First-principles data

[hybrid DFT (HSE06)] FeNb2O6 (space group C2/m, monoclinic), (010) surface plane, 5.6 Å thick film: CBM depth below vacuum = 2.70 eV